Computed values

Ba2CuGeSi2 (Fmmm), neutral Cu-on-Si antisite, 24-atom cell
functional: HSE06
density of states within about 0.4 eV of the Fermi energy: 0.331 states/eV per atom

CaPdRhGe₂ (I4̄m2), neutral palladium monovacancy (V_Pd), 25-atom supercell
functional: PBEsol
density of states within about 0.4 eV of the Fermi energy: 0.463 states/eV per atom